formula  space group  system  theory  result
Fe4CoNi15  P4/mmm  at 6 GPa  DFT-PBEsol  near-Fermi-level density of states (DOS, window half-width ≈ 0.4 eV) 0.977 states/eV per atom; spin polarisation of the electronic states near the Fermi level -63.36 %; highest spin magnetic moment among all atomic sites 2.836 μ_B
NbMo2O6  P42/mnm  +3% biaxial strain in the (100) plane  DFT-PBEsol  near-Fermi-level density of states (DOS, window half-width ≈ 0.4 eV) 0.401 states/eV per atom; ΔE vs. the undeformed cell 14.71 meV/atom; average in-plane stress (tensile positive) 7.300 GPa
Mn2N  Pbcn, no. 60  without spin polarization  DFT-PBEsol  near-Fermi-level density of states (DOS, window half-width ≈ 0.4 eV) 1.305 states/eV per atom
RuIrNi4Si6  Pmm2, no. 25  -  hybrid DFT (HSE06)  near-Fermi-level density of states (DOS, window half-width ≈ 0.4 eV) 0.181 states/eV per atom
VPtGa  Cmcm, no. 63  uniaxial [010] strain of -1.5%  HSE12s  near-Fermi-level density of states (DOS, window half-width ≈ 0.4 eV) 0.264 states/eV per atom; highest spin magnetic moment among all atomic sites 2.253 μ_B
Cu6GeO8  Fm-3m  at 6 GPa  AM05  near-Fermi-level density of states (DOS, window half-width ≈ 0.4 eV) 0.408 states/eV per atom
Al2W2O7  C2/m, no. 12  2.5 GPa  r²SCAN+SOC  near-Fermi-level density of states (DOS, window half-width ≈ 0.4 eV) 0.250 states/eV per atom
FeAg3C6N6  P-31m  -  DFT-PBEsol  near-Fermi-level density of states (DOS, window half-width ≈ 0.4 eV) 0.394 states/eV per atom; spin polarisation of the electronic states near the Fermi level -50.05 %; highest spin magnetic moment among all atomic sites 0.631 μ_B
Ta2NbIr3Ga3  Ama2, no. 40  -  DFT (r2SCAN)  near-Fermi-level density of states (DOS, window half-width ≈ 0.4 eV) 0.347 states/eV per atom; relative energy vs. the Amm2 ordering with 0% heteroatomic pairs -0.052 meV/atom
FeCoPt  Pnma, no. 62  -  LDA (VWN)  near-Fermi-level density of states (DOS, window half-width ≈ 0.4 eV) 1.316 states/eV per atom; spin polarisation of the electronic states near the Fermi level -19.36 %; highest spin magnetic moment among all atomic sites 2.608 μ_B
FeIrZn4  C2/m, no. 12  -  hybrid DFT (HSE06)  near-Fermi-level density of states (DOS, window half-width ≈ 0.4 eV) 0.168 states/eV per atom; highest spin magnetic moment among all atomic sites 3.346 μ_B
PdTa2O6  P42/mnm  -  DFT (LDA)  near-Fermi-level density of states (DOS, window half-width ≈ 0.4 eV) 0.477 states/eV per atom
Mn6Al5Ge  Cmmm  -  DFT-PBEsol  near-Fermi-level density of states (DOS, window half-width ≈ 0.4 eV) 0.925 states/eV per atom; spin polarisation of the electronic states near the Fermi level -72.50 %; highest spin magnetic moment among all atomic sites 1.932 μ_B
LaGd3Cd12  P-6m2, no. 187  -  DFT (r2SCAN)  near-Fermi-level density of states (DOS, window half-width ≈ 0.4 eV) 0.550 states/eV per atom; spin polarisation of the electronic states near the Fermi level -7.20 %; highest spin magnetic moment among all atomic sites 7.278 μ_B
ordered Hf0.2Zr0.8SeTe  P3m1, no. 156  at the lattice parameters of HfTi4Se5Te5  rev-vdW-DF2  near-Fermi-level density of states (DOS, window half-width ≈ 0.4 eV) 0.332 states/eV per atom
Zr3Ta4C7  R3m, no. 160  biaxially strained by -4.5% in the (0001) plane  DFT-PBEsol  near-Fermi-level density of states (DOS, window half-width ≈ 0.4 eV) 0.264 states/eV per atom; ΔE vs. the undeformed cell 95.67 meV/atom; average in-plane stress (tensile positive) -30.83 GPa
WCr2PtC  P4/mmm, no. 123  -  SCAN  near-Fermi-level density of states (DOS, window half-width ≈ 0.4 eV) 0.563 states/eV per atom; highest spin magnetic moment among all atomic sites 2.068 μ_B
LaPdAl  Pnma  on the lattice of GdPdAl  PBEsol+U  near-Fermi-level density of states (DOS, window half-width ≈ 0.4 eV) 0.497 states/eV per atom
Fe8Pt6CoPd  P-1  at 10 GPa  DFT-PBEsol  near-Fermi-level density of states (DOS, window half-width ≈ 0.4 eV) 0.905 states/eV per atom; spin polarisation of the electronic states near the Fermi level -15.14 %; highest spin magnetic moment among all atomic sites 2.808 μ_B
ordered Zr0.5Ti1.5B  P-1, no. 2  biaxially strained by +1.5% in the (100) plane  vdW-DF-cx  near-Fermi-level density of states (DOS, window half-width ≈ 0.4 eV) 0.830 states/eV per atom
Y4BSeS2  P2/m, no. 10  -  DFT-PBEsol  near-Fermi-level density of states (DOS, window half-width ≈ 0.4 eV) 0.313 states/eV per atom; E − E(Cmmm ordering) 41.75 meV/atom
Nb2WHfO8  Cmmm, no. 65  -  WC  near-Fermi-level density of states (DOS, window half-width ≈ 0.4 eV) 0.487 states/eV per atom
Ti2NbCu12  I4/m, no. 87  5 GPa  DFT (r2SCAN)  near-Fermi-level density of states (DOS, window half-width ≈ 0.4 eV) 0.524 states/eV per atom
VCo3  P63/mmc  +3% biaxial strain in the (0001) plane  DFT (r2SCAN)  near-Fermi-level density of states (DOS, window half-width ≈ 0.4 eV) 0.895 states/eV per atom; ΔE vs. the undeformed cell 33.22 meV/atom; average in-plane stress (tensile positive) 15.71 GPa
In2AlP3  Cmcm, no. 63  -  LDA+SOC  near-Fermi-level density of states (DOS, window half-width ≈ 0.4 eV) 0.438 states/eV per atom
Nb3MnSi2Sn2  P-6m2, no. 187  -  DFT (r2SCAN)  near-Fermi-level density of states (DOS, window half-width ≈ 0.4 eV) 0.419 states/eV per atom; spin polarisation of the electronic states near the Fermi level -3.80 %; highest spin magnetic moment among all atomic sites 2.879 μ_B
ScAuAl  P-62c, no. 190  -  DFT (r2SCAN)  near-Fermi-level density of states (DOS, window half-width ≈ 0.4 eV) 0.424 states/eV per atom
MnFeCo3Ni2Pd  C2/c, no. 15  -  DFT (r2SCAN)  near-Fermi-level density of states (DOS, window half-width ≈ 0.4 eV) 0.641 states/eV per atom; spin polarisation of the electronic states near the Fermi level -56.28 %; highest spin magnetic moment among all atomic sites 3.682 μ_B; E − E(P-1 ordering) -1.702 meV/atom
VMo3S7Se  P3m1  on the lattice of VSn3S7Se  rVV10  near-Fermi-level density of states (DOS, window half-width ≈ 0.4 eV) 1.086 states/eV per atom; spin polarisation of the electronic states near the Fermi level 20.51 %; highest spin magnetic moment among all atomic sites 1.212 μ_B
Rh2AgGe  Pm-3m, no. 221  -  BLYP  near-Fermi-level density of states (DOS, window half-width ≈ 0.4 eV) 0.636 states/eV per atom; E − E(Fm-3m ordering) -44.35 meV/atom
Nb3CrC2N2  P3m1, no. 156  without spin polarization  v2-sregTM  near-Fermi-level density of states (DOS, window half-width ≈ 0.4 eV) 0.566 states/eV per atom
Mo4Ru6CoNi  Cm, no. 8  uniaxial [001] strain of -0.75%  HISS  near-Fermi-level density of states (DOS, window half-width ≈ 0.4 eV) 0.677 states/eV per atom